Calculated properties

According to r2SCAN+rVV10, MgMnTe2 (space group Pna21) has a highest magnetic moment on any atom of 4.36 μB, a net magnetization of 0.00 T and a ferromagnetic stabilization energy relative to the lowest competing magnetic order of -54 meV per magnetic atom.
According to r²SCAN, Co2RuSi2 (space group Pmma) (remark: the magnetic order is undecided) has a highest magnetic moment on any atom of 0.87 μB, a net magnetization of 0.34 T, an abs((N_↑ − N_↓)/(N_↑ + N_↓)) at E_F of 34 % and a ferromagnetic stabilization energy relative to the lowest competing magnetic order of 1 meV per magnetic atom.
According to r2SCAN+U, Cr8O21 (space group P-1) has a highest magnetic moment on any atom of 2.27 μB, a net magnetization of 0.00 T and a ferromagnetic stabilization energy relative to the lowest competing magnetic order of -15 meV per magnetic atom.
At the r²SCAN level, La15Ni8O32 (space group Cm) (remark: the magnetic order is undecided) shows a highest magnetic moment on any atom of 1.48 μB, a net magnetization of 0.14 T, an abs((N_↑ − N_↓)/(N_↑ + N_↓)) at E_F of 100 % and a ferromagnetic stabilization energy relative to the lowest competing magnetic order of -8 meV per magnetic atom.